First-principles data

At the rev-vdW-DF2 on r²SCAN+rVV10 geometries level, one He atom in glassy Ta2O5 (min.-energy site, 1 cell, d(center–nearest atom) = 2.79 Å in pristine glass, min. contact d(He···O) = 2.80 Å) (remark: not checked against measurements; a learned potential made the glass) shows an E_sol (vs. free gas, < 0 if bound) of -0.02 eV.
According to r²SCAN-D4/SMD//B3LYP-D4 with 12 explicit outer waters, the aqueous equilibrium [Cu(H2O)6]²⁺ + C3H6NO2⁻ ⇌ [Cu(C3H6NO2)(H2O)4]⁺ + 2 H2O (ligand, in any protonation state: β-alaninate) (remark: the same calculation in ωB97M-V/SMD missed its lab check; the method's mean absolute error on like measurements is 1.9 log units) has a binding constant expressed as log10 K at 25 °C of 11.5.